DFT results

| formula | space group | theory | calculated E_gap [eV] |
|---|---|---|---|
| Sc2Mn2PbSi | Imma | HSE | 0.0 |